r²SCAN+rVV10 run on a-Ga₀.₃Ge₀.₁Te₀.₄₄Se₀.₁₆ (remark: a learned potential made the glass; its conductivities tend to be high) finished: Cahill-Pohl minimum thermal conductivity at 300 K = 0.31 W/(m K), Cahill-Pohl minimum thermal conductivity at high temperature = 0.32 W/(m K), longitudinal speed of sound = 2.65 km/s, transverse speed of sound = 1.48 km/s
r²SCAN+rVV10 run on a-C-H-Si-N (20 at.% H, 16 at.% Si and 13 at.% N, balance C, 2.572 g/cm3) (remark: a learned potential made the glass; the alloy has partly unmixed) finished: Cahill-Pohl minimum thermal conductivity at 300 K = 1.8 W/(m K), Cahill-Pohl minimum thermal conductivity at high temperature = 3.1 W/(m K), longitudinal speed of sound = 10.6 km/s, transverse speed of sound = 6.02 km/s